Computed values

formula, symmetry, functional, remark, net spin moment [Bohr magnetons per atom]
ErPt5Si, "P4/mmm, No. 123", r2SCAN meta-GGA, 4f moments left out, 0.00
InAsTe3, "R3m, No. 160", vdW-DF-cx, -, 0.00
Pd3PtBi4, Cm, r2SCAN meta-GGA, -, 0.00
Na2ZnPtO4, "P2/c, No. 13", HSE06 hybrid DFT, -, 0.00